Calculated properties

| Crystal | Symmetry | Method | Remark | Energy of formation [eV/atom] | observed |
|---|---|---|---|---|---|
| monoclinic ZrO2 | P21/c | r2SCAN+rVV10//rev-vdW-DF2 | not checked against measurements | -3.81 | formation enthalpy = -1100.6 kJ/mol (monoclinic, 298 K) |